Calculated properties

compound; symmetry; system; method; calculated band gap [eV]
TiNiGe2; P4/nmm, No. 129; (100) surface, film thickness 5.5 Å; HSE06; 0.00
V2Fe3Si; P63/mmc, No. 194; (10-10) surface, film thickness 4.0 Å; PBEsol; 0.00
HfAu5; Cmmm, No. 65; (010) surface, film thickness 6.0 Å; HSE06; 0.00
SrCaAuP; Cm, No. 8; -; GW (G0W0@HSE06); 1.12
Sr3SnGe2F18; Immm, No. 71; -; HSE03; 7.90
Pd3Ni2; C2/c; (001) surface, 8.6 Å film; PBEsol; 0.00
IrCo2NiGa4; R-3m; -; HSE06; 0.00
MgGa2; I4/mmm, No. 139; (110) surface, film thickness 4.3 Å; HSE06; 0.00
Ti2Nb4Ni9; Cm; -; HSE06; 0.00
WIr; -; (110) film, about 8 Å thick ({100} on the underlying cubic axes), with Pt for the outermost Ir; LDA; 0.00
ordered In0.4Al0.6P; R3m, No. 160; (11-20) surface, film thickness 4.0 Å; HSE06; 2.76
Rb2K2LiAgAs2; P-1; -; HLE16; 1.84